## orthorhombic InGa3Sn2 (space group Cmmm, No. 65)
r2SCAN results
mean Bader basin volume (In): 23.3 Å³
mean Bader basin volume (Ga): 20.5 Å³
mean Bader basin volume (Sn): 25.4 Å³

## hexagonal Lu5Si3 (space group P6_3/mcm, No. 193)
r2SCAN results
mean Bader basin volume (Lu): 17.6 Å³
mean Bader basin volume (Si): 30.0 Å³

## BaRhGe2 (space group Cmcm)
r2SCAN results
mean Bader basin volume (Ba): 25.3 Å³
mean Bader basin volume (Rh): 21.7 Å³
mean Bader basin volume (Ge): 22.2 Å³

## trigonal CoCuSb2 (space group P-3m1, No. 164)
r2SCAN results
mean Bader basin volume (Co): 12.7 Å³
mean Bader basin volume (Cu): 13.4 Å³
mean Bader basin volume (Sb): 22.6 Å³

## tetragonal NiPt3 (space group I4/mmm, No. 139)
r2SCAN results
mean Bader basin volume (Ni): 10.0 Å³
mean Bader basin volume (Pt): 15.8 Å³

## monoclinic Lu2ZnO4 (space group C2/m, No. 12)
r2SCAN results
mean Bader basin volume (Lu): 11.8 Å³
mean Bader basin volume (Zn): 13.2 Å³
mean Bader basin volume (O): 14.0 Å³

## monoclinic KNa2RhF6 (space group P2_1/c, No. 14)
r2SCAN results
mean Bader basin volume (K): 19.7 Å³
mean Bader basin volume (Na): 8.7 Å³
mean Bader basin volume (Rh): 12.2 Å³
mean Bader basin volume (F): 15.5 Å³

## triclinic C7H7LaN2O8 (space group P-1, No. 2)
r²SCAN+rVV10 results
mean Bader basin volume (La): 17.5 Å³
mean Bader basin volume (C): 7.6 Å³
mean Bader basin volume (O): 16.1 Å³
mean Bader basin volume (N): 14.1 Å³
mean Bader basin volume (H): 3.7 Å³

## monoclinic AsS2 (space group C2/m, No. 12)
r²SCAN+rVV10 results
mean Bader basin volume (As): 18.1 Å³
mean Bader basin volume (S): 23.2 Å³

## orthorhombic Ti3MoRh (space group Cmcm, No. 63)
r2SCAN results
mean Bader basin volume (Ti): 11.4 Å³
mean Bader basin volume (Mo): 21.0 Å³
mean Bader basin volume (Rh): 22.2 Å³

## triclinic PtC4O2N2H10Cl2 (space group P-1, No. 2)
r²SCAN+rVV10 results
mean Bader basin volume (N): 10.1 Å³
mean Bader basin volume (H): 5.3 Å³
mean Bader basin volume (Pt): 20.0 Å³
mean Bader basin volume (C): 9.3 Å³
mean Bader basin volume (O): 14.5 Å³
mean Bader basin volume (Cl): 29.0 Å³

## Ti5Ir4In (space group P4/mmm)
r2SCAN results
mean Bader basin volume (Ti): 9.8 Å³
mean Bader basin volume (Ir): 21.1 Å³
mean Bader basin volume (In): 24.4 Å³

## rhombohedral Mg3Zn7Ga2 (space group R-3m, No. 166)
r2SCAN results
mean Bader basin volume (Mg): 7.1 Å³
mean Bader basin volume (Zn): 19.3 Å³
mean Bader basin volume (Ga): 20.8 Å³

## cubic La12Co6Cu (space group Im-3, No. 204)
r2SCAN results
mean Bader basin volume (La): 28.4 Å³
mean Bader basin volume (Co): 22.0 Å³
mean Bader basin volume (Cu): 37.2 Å³

## cubic Mg6HfO8 (space group Fm-3m, No. 225)
r2SCAN results
mean Bader basin volume (Mg): 4.7 Å³
mean Bader basin volume (Hf): 9.1 Å³
mean Bader basin volume (O): 15.0 Å³

## tetragonal BaMg4In2 (space group P4_2/mnm, No. 136)
r2SCAN results
mean Bader basin volume (Ba): 30.1 Å³
mean Bader basin volume (Mg): 13.3 Å³
mean Bader basin volume (In): 55.0 Å³

## tetragonal MgIr5Ga4 (space group P4/mmm, No. 123)
r2SCAN results
mean Bader basin volume (Mg): 4.8 Å³
mean Bader basin volume (Ir): 19.2 Å³
mean Bader basin volume (Ga): 9.7 Å³

## tetragonal Pt15AlSn4 (space group P4/mmm, No. 123)
r2SCAN results
mean Bader basin volume (Pt): 17.4 Å³
mean Bader basin volume (Al): 5.3 Å³
mean Bader basin volume (Sn): 13.5 Å³

## rhombohedral LaThN2 (space group R-3m, No. 166)
r2SCAN results
mean Bader basin volume (La): 21.0 Å³
mean Bader basin volume (Th): 19.6 Å³
mean Bader basin volume (N): 15.5 Å³

## monoclinic Cu(CO)(HSO4) (space group P2_1/c, No. 14)
r²SCAN+rVV10 results
mean Bader basin volume (Cu): 14.3 Å³
mean Bader basin volume (H): 1.4 Å³
mean Bader basin volume (C): 11.7 Å³
mean Bader basin volume (S): 3.5 Å³
mean Bader basin volume (O): 16.2 Å³

## trigonal Tl2Zr(AsO4)2 (space group P-3, No. 147)
r2SCAN results
mean Bader basin volume (Tl): 31.6 Å³
mean Bader basin volume (Zr): 10.1 Å³
mean Bader basin volume (As): 7.5 Å³
mean Bader basin volume (O): 16.6 Å³

## monoclinic TiS2Cl2 (space group C2/m, No. 12)
r²SCAN+rVV10 results
mean Bader basin volume (Ti): 8.7 Å³
mean Bader basin volume (S): 23.4 Å³
mean Bader basin volume (Cl): 25.3 Å³

## tetragonal FePt9Al2 (space group P4/mmm, No. 123)
r2SCAN results
mean Bader basin volume (Fe): 9.5 Å³
mean Bader basin volume (Pt): 17.4 Å³
mean Bader basin volume (Al): 5.1 Å³

## rhombohedral Mg4IrPd2 (space group R-3m, No. 166)
r2SCAN results
mean Bader basin volume (Mg): 6.4 Å³
mean Bader basin volume (Ir): 29.1 Å³
mean Bader basin volume (Pd): 33.4 Å³

## SrVSbO6 (space group P-31c)
r2SCAN results
mean Bader basin volume (Sr): 17.7 Å³
mean Bader basin volume (V): 6.2 Å³
mean Bader basin volume (Sb): 9.0 Å³
mean Bader basin volume (O): 15.0 Å³

## monoclinic HfZrS (space group C2/m, No. 12)
r2SCAN results
mean Bader basin volume (Hf): 20.4 Å³
mean Bader basin volume (Zr): 18.7 Å³
mean Bader basin volume (S): 20.4 Å³

## rhombohedral La5Y3P8 (space group R-3m, No. 166)
r²SCAN+rVV10 results
mean Bader basin volume (La): 21.8 Å³
mean Bader basin volume (Y): 15.8 Å³
mean Bader basin volume (P): 32.1 Å³

## orthorhombic Cs2CuVSe4 (space group Fddd, No. 70)
r²SCAN+rVV10 results
mean Bader basin volume (Cs): 38.0 Å³
mean Bader basin volume (Cu): 14.6 Å³
mean Bader basin volume (V): 10.6 Å³
mean Bader basin volume (Se): 37.6 Å³

## tetragonal Li2La2O2TeSe (space group P4mm, No. 99)
r2SCAN results
mean Bader basin volume (Li): 3.7 Å³
mean Bader basin volume (La): 20.3 Å³
mean Bader basin volume (O): 13.7 Å³
mean Bader basin volume (Te): 47.1 Å³
mean Bader basin volume (Se): 40.3 Å³

## tetragonal NpSb (space group P4/mmm, No. 123)
r²SCAN+rVV10 results
mean Bader basin volume (Np): 23.8 Å³
mean Bader basin volume (Sb): 31.2 Å³

## Bi2O3 (space group R-3c)
r2SCAN results
mean Bader basin volume (Bi): 19.3 Å³
mean Bader basin volume (O): 14.0 Å³

## rhombohedral Bi6MnSe10 (space group R-3m, No. 166)
r²SCAN+rVV10 results
mean Bader basin volume (Bi): 24.0 Å³
mean Bader basin volume (Mn): 13.3 Å³
mean Bader basin volume (Se): 31.7 Å³